| Formula | Symmetry | Method | E(VB) − E(VB−1) [eV] |
|---|---|---|---|
| trigonal AgCdScBr6 | No. 163 | r2SCAN+rVV10 | 0.00 |